{"formula": "electron-impact fragmentation of SeH(CF3) gas into the anion SeH⁻ and the cation CF3⁺", "xc": "r2SCAN-D4//ωB97X-D3(BJ)", "remark": "not checked against measurements", "thermochemical threshold energy at 0 K [eV]": 9.59}